DFT results

C₉H₁₂N₂O₃S (space group P-1) by r2SCAN+rVV10 -> E_above_hull 201 meV/atom, cohesive energy of the solid 4.67 eV per atom, ρ 1.49 g/cm3
Na₂HP₃O₉ (space group P-1) by r2SCAN -> E_above_hull 0.0 meV/atom, cohesive energy of the solid 4.93 eV per atom, ρ 2.65 g/cm3